Benchmark for Ti5Ga3 (I4/mcm)

### Lattice constant c
| source | value | notes |
|---|---|---|
| DFT (r2SCAN) | 4.955 Å | calculated |
| experiment | 5.054 Å | D8_m (W5Si3 type) |

### Lattice constant a
| source | value | notes |
|---|---|---|
| DFT (r2SCAN) | 10.23 Å | calculated |
| experiment | 10.218 Å | D8_m (W5Si3 type) |